Computed values

LAK + Landauer transport run on O solute at an interstitial site of the Σ27 (1 4̄ 1)/(1̄1 4̄ 5) asymmetric boundary in fcc Rh, 35.4°, site no. 104 of 146 in order of increasing energy from a machine-learning potential, 1.09 solutes per nm² (remark: the same calculation in r2SCAN missed its lab check on pure metals' clean boundaries) finished: solute-induced increase in specific grain boundary resistance = 0.052 fΩ m², Sharvin-corrected specific resistance = 0.485 fΩ m², electron reflection coefficient R (mean), (1 4̄ 1) side incidence = 53.8 %, electron reflection coefficient R (mean), (1̄1 4̄ 5) side incidence = 53.3 %, ballistic Landauer conductance per unit area = 1.105 ×10¹⁵ S/m²
RPBE run on Ni2Al3 (space group P-3m1), off-center C on Al's site, the 2d Al site (remark: not checked against measurements) finished: relative formation energy of C (most stable site = 0) under extreme Ni-rich conditions, at which a native defect forms at no energy cost = 1.25 eV, relative formation energy of C (most stable site = 0) under extreme Al-rich conditions, at which a native defect forms at no energy cost = 2.42 eV, ΔE_f relative to the most stable C site (midpoint chemical potentials) = 1.67 eV
r2SCAN+rVV10 run on a-Si₃N₄ with an areal density of 4.3 per nm² for NH₂ and 4.3 per nm² for NH, (cyclopentadienyl)tris(dimethylamido)hafnium adsorbed on a full inhibitor layer of butylamine (bound by BuNH2 → C4H11N*; 1.7 per nm²), less one molecule per cell,, simulation cell cross-section 1.16 nm² (remark: not checked against measurements; one patch of a glass that a learned potential made; the slab has a lower form) finished: E_ads of the molecule (negative = bound) = -1.17 eV
PBE0-D3(BJ)//ωB97X-D3(BJ) run on pre-reaction complex for the gas-phase abstraction reaction In(CH₃)₃ + Cl → In(CH₂)(CH₃)₂ + HCl, spin doublet (remark: not checked against measurements) finished: ΔH(298 K) relative to separated reactants = -186.0 kJ/mol
HSE06-D3//r2SCAN+rVV10 run on atomic Cl adsorbed on hydroxylated monoclinic ZrO2(-111), with 2.3 terminal OH, 2.3 bridging OH and 2.3 H2O per nm², θ = 0.75 nm⁻² (remark: not checked against measurements) finished: electronic adsorption energy ΔE_ads, exothermic negative = -1.30 eV, adsorption energy with respect to 1/2 Cl₂(g) = 0.01 eV
HSE06 ΔSCF on r2SCAN+rVV10 geometries run on bare (110) surface of rutile SnO₂, surface Sn atom (bonded to 5 O; 1.6 Å below the surface's top heavy atom; one of 6 alike) (remark: its lab check passed, but had no case like this; less sure, as electrons probably drifted into a level that the hole pulls down) finished: Sn 3d5/2 binding energy shift relative to the substrate peak = 0.92 eV
unimolecular rate theory on r2SCAN-D4//PBE0-D3(BJ) run on gaseous SiCl3F, 10 Pa in 100 Pa of N2 (remark: the same calculation in ωB97M-V missed its lab check on main-group rates) finished: log10 of the upper-bound overall first-order rate of one-step unimolecular decomposition in s⁻¹ at 100 °C = -46.4, log10 of the upper-bound overall first-order rate of one-step unimolecular decomposition in s⁻¹ at 200 °C = -33.3, log10 of the upper-bound overall first-order rate of one-step unimolecular decomposition in s⁻¹ at 300 °C = -24.9, log10 of the upper-bound overall first-order rate of one-step unimolecular decomposition in s⁻¹ at 400 °C = -19.1
r2SCAN+rVV10 run on HNMe2 adsorbed on α-quartz SiO2(0001) with 9.7 geminal silanols per nm², coverage 0.70 per nm², intact finished: deformation energy of the surface = 2.03 eV, E_def(adsorbate) = 0.05 eV, interaction energy of the deformed adsorbate and surface = -2.89 eV, nonlocal dispersion component of E_ads = -0.19 eV